1. CoFe2O4 [F-43m]: rSCAN magnetization M 1.39 μB per atom [expt.: CoFe2O4 (spinel, Fd-3m): saturation moment per atom = 0.529 μB]
2. Zr2OsCo3 [R-3m]: PBEsol magnetization M 0.16 μB per atom
3. Ba3TiCr2O9 [P63/mmc]: r2SCAN magnetization M 0.00 μB per atom
4. perovskite RbMnF3: PBEsol+U magnetization M 0.00 μB per atom
5. Y3Co6NiC2 [P6_3/mmc]: PBE magnetization M 0.00 μB per atom
6. CoCl2 [P-3m1]: LDA magnetization M 1.00 μB per atom
7. Ni3VCrSb4 [P63/mmc]: PBE magnetization M 0.00 μB per atom
8. rhombohedral BiFeO3 [R3c], +3% uniaxial strain along [0001]: HSE03 (remark: not the ground state) magnetization M 1.00 μB per atom [expt.: BiFeO3 (perovskite): saturation moment per atom = 0.01 μB (in a saturating field, 5 K, weak ferromagnetism of canted antiferromagnet, epitaxial film, SQUID magnetometry)]